When Te substituting for P in a sheet of P (1 in 48) is calculated with r2SCAN+D4 (remark: doubtful), the work function is 4.44 eV. When a (001) film of CaPtH4 (about 10 Å thick (on the ordered crystal's own axes), with Cl for the outermost H) is calculated with r2SCAN (remark: doubtful), the work function is 4.19 eV. We ran HSE06 on the (110) surface plane of Mo1 Ti5 (No. 2) (10.5 Å film) and found that its work function is 3.91 eV. When the (10-10) surface plane of Ga3 Ge1 Pd2 Y3 (No. 189) (12.7 Å film) is calculated with SCAN+rVV10, the work function is 3.30 eV.